First-principles data

* monoclinic InB$_{3}$N$_{4}$ (space group Cm): PET-OMat-S (machine-learned potential) heat of formation -0.59 eV/atom
* tetragonal TaRuFe$_{2}$ (space group P4/mmm): MS1 heat of formation -0.15 eV/atom
* BaTiP2 (space group P4/nmm): DFT (PBEsol) heat of formation -1.08 eV/atom
* orthorhombic Ti$_{2}$In$_{3}$ (space group Fdd2): DFT (r2SCAN) heat of formation -0.14 eV/atom